Computed values

TiSSe [P3m1] was studied in PBE+D3(BJ), where its density of states within about 0.2 eV of the Fermi level equals 0.250 states/eV per atom and its mean Fermi velocity equals 3.651 10⁵ m/s. Bi2RuFeO6 [R3] (-1.2% biaxial strain in the (0001) plane) was studied in WC, where its density of states within about 0.2 eV of the Fermi level equals 0.611 states/eV per atom, its spin polarisation near the Fermi level equals 39.28 % and its largest spin moment on one atom equals 3.654 μB. Hf2Ge [I4/mcm] was studied in DFT-r2SCAN, where its density of states within about 0.2 eV of the Fermi level equals 0.354 states/eV per atom. IrSi2 [Fm-3m] (-2.4% uniaxial strain parallel to [001]) was studied in DFT-PBEsol, where its density of states within about 0.2 eV of the Fermi level equals 0.338 states/eV per atom, its mean Fermi velocity equals 8.124 10⁵ m/s, its energy relative to the unstrained cell equals 0.567 meV/atom and its uniaxial stress, positive in tension equals -0.858 GPa. Within DFT-r2SCAN, MgSiP2 [P3m1] (on the lattice of MgSiAs2) is found to have a density of states within about 0.2 eV of the Fermi level of 0.113 states/eV per atom. Within DFT-PBE, niobium digermanide [I4/mmm] (under an applied pressure of 3 GPa) is found to have a density of states within about 0.2 eV of the Fermi level of 0.315 states/eV per atom and a mean Fermi velocity of 6.840 10⁵ m/s. Within DFT-PBE, Ca2BiNbO6 [P4/mmm] (remark: doubtful) is found to have a density of states within about 0.2 eV of the Fermi level of 0.131 states/eV per atom. NbZr2O6 [P-3m1] was studied in DFT (LDA) (remark: doubtful: the average over energy may be far from the value at the Fermi level itself, and can even change the other way), where its density of states within about 0.2 eV of the Fermi level equals 0.737 states/eV per atom. Sc2CO [R-3m] was studied in DFT-PBE (remark: doubtful), where its density of states within about 0.2 eV of the Fermi level equals 0.069 states/eV per atom. PbGeH8 [Amm2] was studied in DFT-PBE (remark: doubtful: it relaxed to a cell whose proportions differ from the given one's by over 8%), where its density of states within about 0.2 eV of the Fermi level equals 0.181 states/eV per atom. CaNbO2S [P4/mmm] (in the unit cell of SrNbO2S) was studied in DFT-PBE, where its density of states within about 0.2 eV of the Fermi level equals 0.269 states/eV per atom, its shear modulus (Hill average) equals 52.58 GPa, its Young's modulus (Hill average) equals 136.4 GPa, its elastic constant C11 equals 271.2 GPa, its elastic constant C12 equals 75.58 GPa and its elastic constant C13 equals 37.51 GPa. Sr2BiNbO6 [P4/mmm] was studied in DFT-PBE, where its density of states within about 0.2 eV of the Fermi level equals 0.120 states/eV per atom. MnNi2 [I4/mmm] (in the unit cell of VNi2) was studied in DFT-PBE, where its density of states within about 0.2 eV of the Fermi level equals 1.471 states/eV per atom, its mean Fermi velocity equals 2.181 10⁵ m/s, its spin polarisation near the Fermi level equals 44.16 % and its largest spin moment on one atom equals 2.845 μB. Within rSCAN, Ni4HfZrSi4 [Cmmm] (+1% strain along [010], no Poisson relaxation) is found to have a density of states within about 0.2 eV of the Fermi level of 0.516 states/eV per atom. Within DFT-r2SCAN, TaNb3N4 [C2/m] (under an applied pressure of 2.5 GPa) is found to have a density of states within about 0.2 eV of the Fermi level of 0.362 states/eV per atom. Li2CuAlAs2 [R3m] (at 2.5 GPa) was studied in DFT-PBEsol, where its density of states within about 0.2 eV of the Fermi level equals 0.069 states/eV per atom. Sr2FeVO6 [P4/mmm] was studied in DFT-PBEsol, where its density of states within about 0.2 eV of the Fermi level equals 0.262 states/eV per atom, its spin polarisation near the Fermi level equals -32.77 % and its largest spin moment on one atom equals 2.630 μB. Within DFT-PBEsol, Cs2AgSbBr6 [P4/mmm] is found to have a density of states within about 0.2 eV of the Fermi level of 0.137 states/eV per atom. Within DFT-PBEsol, AgSe3 [Im-3m] (remark: doubtful) is found to have a density of states within about 0.2 eV of the Fermi level of 0.438 states/eV per atom and a mean Fermi velocity of 7.948 10⁵ m/s. Within DFT-r2SCAN, HfFeGe [P-62m] is found to have a density of states within about 0.2 eV of the Fermi level of 0.567 states/eV per atom. Within DFT-r2SCAN, LiPd2Tl [I4/mmm] is found to have a density of states within about 0.2 eV of the Fermi level of 0.243 states/eV per atom and a mean Fermi velocity of 10.11 10⁵ m/s. Within AM05, Fe3Ni3AlSb [Amm2] (biaxially strained by -1.5% in the (001) plane) is found to have a density of states within about 0.2 eV of the Fermi level of 0.796 states/eV per atom, a spin polarisation near the Fermi level of -27.04 % and a largest spin moment on one atom of 1.955 μB. TiMoSSe3 [P3m1] (in the unit cell of WMoSSe3) was studied in r²SCAN+rVV10, where its density of states within about 0.2 eV of the Fermi level equals 0.149 states/eV per atom. PbHgSTe [P3m1] (in the unit cell of CdHgSTe) was studied in optB88-vdW, where its density of states within about 0.2 eV of the Fermi level equals 0.194 states/eV per atom and its mean Fermi velocity equals 2.802 10⁵ m/s.